DFT results

Q: What does r2SCAN + one-dimensional multiphonon theory with HSE06 coupling give for Pd at the Si position in beta-silicon nitride (P63/m) (net magnetization 1 μB (q = +1), 2 μB (q = 0)) (remark: the spin is unsure; such values missed their lab check badly, and real capture can be far faster)?
A: The direct multiphonon capture cross-section at 300 K (hole capture at charge 0) is 4.9e-16 cm².

Task: estimate the r²SCAN result for an O atom (bonded to 3 In; 2.89 Å from the defect) at interstitial H (charge -1; as a hydroxyl; nearest metals Ga at 2.5 Å, In at 2.6 Å, Ga at 2.8 Å, In at 3.2 Å and In at 3.3 Å) in non-crystalline In-Ga oxide of metal composition In:Ga = 1:1 (remark: such values missed their lab check; a learned potential made the glass; metals trap two of the electrons, and in HSE06 such forms are almost never as stable as charge +1).
Answer: quadrupole coupling C_Q of ¹⁷O 4.69 MHz and field-gradient asymmetry η 0.29

Task: estimate the CCSD(T)//ωB97X-D3(BJ) result for the dissociative attachment process e + InH3(AsH3) → H + InH2(AsH3)⁻ in the gas phase (remark: not checked against measurements).
Answer: thermochemical threshold energy at 0 K 1.73 eV

Q: What does r2SCAN+rVV10 give for antipolar orthorhombic (Pbca) Hf0.25Zr0.75O2 with Ce on 3.12% of the cation sites (stress-free, one quasi-random Zr24Hf7CeO64 cell)?
A: The mean Bader charge of Ce is 2.41 e, the mean Bader charge of Zr is 2.69 e, the mean Bader charge of Hf is 2.73 e and the mean Bader charge of O is -1.35 e.

Task: estimate the rev-vdW-DF2//r2SCAN+rVV10 result for the etch step (*Ge)(*Si)(*SiCl)SiCl → the surface without it + SiCl2(g) (SiCl2 leaving, with its neighbour's Cl; Ge in place of one of the site's Si neighbours) on Si(100)-(2×1):Cl with one Cl on each dimer atom (1.18 nm^2 surface supercell) (remark: r2SCAN+rVV10 missed its lab check on barriers; for the first to leave a perfect terrace).
Answer: activation barrier 4.20 eV, reverse barrier (from the adsorbed products) 0.12 eV and overall barrier (largest rise from any state to a later one, desorption included) 4.63 eV

Task: estimate the HSE06 on r2SCAN geometries result for a Zn atom (bonded to 4 O; 3.56 Å from the defect) at an O vacancy (charge +2; the missing O was bonded to 1 In and 3 Zn; nearest metals Zn at 1.9 Å, In at 2.6 Å, Zn at 2.7 Å, Zn at 2.7 Å and Zn at 3.1 Å) in non-crystalline In-Zn oxide of metal composition In:Zn = 1:3 (remark: such values missed their lab check; a learned potential made the glass).
Answer: quadrupole coupling C_Q of ⁶⁷Zn 14.0 MHz

Task: estimate the HSE06 result for Ru at the B position in h-boron nitride (P63/mmc) (μi = μi(pure element) for every species) (remark: a hybrid suits this metal reservoir poorly; not checked against measurements).
Answer: formation energy with Fermi level at valence band top (charge -3) 21.38 eV

Task: estimate the rev-vdW-DF2 result for Co/Si-terminated CoSi(100) with adsorbed CH3CH.
Answer: shortest bond from adsorbate C to surface Si 1.86 Å, shortest bond from adsorbate C to surface Co 2.02 Å, shortest bond from adsorbate H to surface Co 1.74 Å, longest C-H bond length within the adsorbate 1.19 Å and C-C bond length within the adsorbate 1.48 Å

Task: estimate the RPBE//r2SCAN+rVV10 result for the etch step (*O)2SiF2 + CH2F2(g) → (*O)SiF3 + *OCH2F (CH2F2 breaking the Si-O back bond; once the site has reacted with 1 HF) on noncrystalline SiO2 surface with 4.1 OH per 100 Å² (reacting Si: initial d(Si-F) = 1.57, 1.58 Å, d(Si-O) = 1.60, 1.61 Å, 1.61 Å bond broken, 1.45 nm² supercell) (remark: r2SCAN+rVV10 missed its lab check on barriers; one patch of a glass that a learned potential made; one site of one small amorphous model; the surface is metastable, as it has a lower form).
Answer: activation barrier (from the adsorbed state) 2.66 eV, transition-state energy (relative to the separated reactants) 2.60 eV and reverse barrier 2.64 eV

Task: estimate the PBEsol ΔSCF on r2SCAN+rVV10 geometries result for an O atom (bonded to 3 Ru of the surface; one of 2 alike) of reacted O2 (split into 2 × O (on Ru)) on bare Ru(0001) (coverage 0.99 per nm²) (remark: not checked against measurements; other products may be lower).
Answer: core-level O 1s binding-energy shift (relative to O bonded to 2 H in gaseous H2O, after adding the adsorbate-free surface's work function) -4.24 eV

Q: What does r²SCAN give for Cl substituting for Al at the Σ3 (111)[1-10] symmetric tilt grain boundary in CsCl-type IrAl (one solute atom per 0.62 nm²) (remark: not checked against measurements; the fracture surfaces are metastable)?
A: The Rice-Wang change in the work of separation per solute atom (negative if embrittling) (solute at its most stable site on either fracture surface) is -3.64 eV, the change in the work of separation per area (solute at its most stable site on either fracture surface) is -0.94 J/m² and the free-surface segregation energy from a substitutional site in bulk IrAl (negative if bound) (solute at its most stable site on either fracture surface) is -5.77 eV.

Q: What does ωB97M-V with measured sublimation enthalpies and rev-vdW-DF2's formation energy of the solid give for the deposition reaction MoO2Cl2 + 2 SiCl4 + 7 H2 → MoSi2 + 10 HCl + 2 H2O (solid MoSi2, all other species gaseous) (remark: this method missed its lab check)?
A: The reaction enthalpy at 298 K is 3.48 eV.

Task: estimate the scalar-relativistic ωB97M-V result for an isolated Y⁰–Te⁰ atom pair (b = 0 trajectory on the lowest electronic state found, as a function of relative translational energy) (remark: not checked against measurements).
Answer: distance of closest approach (at 1000 eV) 0.702 Å and distance of closest approach (at 3000 eV) 0.4956 Å

Q: What does optB88-vdW//rev-vdW-DF2 give for CH3 on Mo(111) (remark: the same calculation in rev-vdW-DF2 missed its lab check on binding energies)?
A: The harmonic free energy of adsorption at 10 Pa (200 °C) is -1.18 eV, the harmonic free energy of adsorption at 10 Pa (300 °C) is -0.94 eV and the harmonic free energy of adsorption at 10 Pa (400 °C) is -0.70 eV.

Q: What does ωB97M-V/SMD//B3LYP-D4 give for the aqueous cleavage of the Ge-H bond of GeH(GeH3)2-H (a cluster model of germanium) by acid hydrolysis with H3O⁺ (3 further explicit waters, etchant at 1 mol/L, direct path with no adduct) (remark: this method missed its lab check; ωB97M-V's barriers for Ge and SiGe are far above those from measured etch rates)?
A: The gas-phase electronic part of the Gibbs energy barrier at 25 °C is 62.3 kJ/mol, the continuum solvation part of the Gibbs energy barrier at 25 °C is 24.8 kJ/mol, the zero-point part of the Gibbs energy barrier at 25 °C is 0.6 kJ/mol, the thermal enthalpy part of the Gibbs energy barrier at 25 °C is 0.1 kJ/mol and the entropic (-TΔS) part of the Gibbs energy barrier at 25 °C is 52.6 kJ/mol.

Q: What does r2SCAN-D4//ωB97X-D3(BJ) give for the gas-phase reaction Mo(MeCp)(CO)2(NO) + Si(OH)4 → Mo(OSi(OH)3)(CO)2(NO) + MeCpH (second reactant: a molecular model of a silanol, in a model with no Si-H; surface modeled: silica; MeCpH: 1-methylcyclopentadiene) (remark: not checked against measurements; the saddle lies below the separated products; another of the model's groups binds in the highest saddle, which may lie too low; part of the path wasn't followed, so the barrier may be higher)?
A: The activation enthalpy at 298 K (from separated reactants, singlet path) is 81.4 kJ/mol.